tetragonal Ba₂MoCuN [P4/mmm, tetragonal] by PBEsol → Θ_D (elastic) 235.6 K
tetragonal TiSi₄C₅ [I4̄, tetragonal] by PBEsol → electron effective mass 0.93 m0